According to r2SCAN+U, Gd3Fe4CmO12 (Pm) has a site moments (Cm) of -6.36 μB.
At the r2SCAN meta-GGA level, PtRhFeNb (Pmmm) shows a site moments (Nb) of -0.60 μB, a site moments (Fe) of 2.74 μB, a site moments (Rh) of 0.10 μB and a site moments (Pt) of 0.05 μB.